[r²SCAN] Ba2BrSb (space group R-3m): mean electron effective mass = 0.43 m_e
[HSE06+D3(BJ)] AgAuCl4 (space group C2/m), on the lattice of AgAuBr4: computed smallest direct gap = 2.305 eV, median energy of the optical transitions = 8.080 eV
[r²SCAN] Al5In2P7 (space group R3m): volume = 21.9 Å³/atom
[r2SCAN+rVV10] AlGeTe3 (space group P-31m) (remark: doubtful: it includes the strain energy of another functional's geometry): formation energy = -0.29 eV/atom
[HSE06] Cl4H2Pb2 (space group P2_1/c) (remark: doubtful: it includes the strain energy of another functional's geometry): formation energy = -0.57 eV/atom
[Tersoff (force field)] ordered Ge0.75Si0.25 (space group P2_1/m), +1% biaxial strain in the (001) plane: volume = 22.3 Å³/atom
[HSE06] Zr3HfCN3 (space group P4/mmm): formation energy = -1.68 eV/atom
[GLLB-SC] Na2Se2Sr (space group P-3m1): hole mass (harmonic mean over directions) = 0.905 m_e
[r²SCAN] Ba4Hf3S10 (space group I4/mmm): computed band gap = 1.00 eV
[r²SCAN] CaLa2O4 (space group Cmcm) (remark: doubtful): hole mass (harmonic mean over directions) = 4.168 m_e
[GW (G0W0@r2SCAN)] Fe2O7P2 (space group C2/m), +1% uniaxial strain along [010], other dimensions held (remark: doubtful: this method may have relaxed the cell to another structure than the given one): computed band gap = 2.65 eV
[HSE06] CuH6Sr2 (space group P-3m1) (remark: doubtful: it includes the strain energy of another functional's geometry): formation energy = -0.26 eV/atom